DFT results

GaN (gallium nitride), pair made of substitutional arsenic on the nitrogen site and substitutional zinc on the gallium site, charge -1, atom: As with 3 Ga at 2.24 to 2.25 Å and 1 Zn at 2.26 Å, part of the defect
functional: r2SCAN ΔSCF
remark: such values missed their lab check
As 3d XPS chemical shift vs. As on the Ga site (q = +2): -5.83 eV
initial-state contribution to the As 3d core-level shift relative to substitutional As on the Ga site in charge state +2: -5.90 eV
final-state screening term in ΔE<sub>B</sub>(As 3d) relative to As_Ga(q = +2): 0.07 eV

GaAs (gallium arsenide), pair made of substitutional magnesium on the gallium site and an interstitial lithium atom, charge 0, atom: As with 3 Ga at 2.45 to 2.46 Å, 1 Li at 2.48 Å and 1 Mg at 2.60 Å, 2.5 Å from the defect
functional: HSE06 ΔSCF on r2SCAN geometries
remark: such values missed their lab check; one k-point can split like atoms by about 0.3 eV
change in arsenic 3d binding energy from its perfect-crystal value: -0.26 eV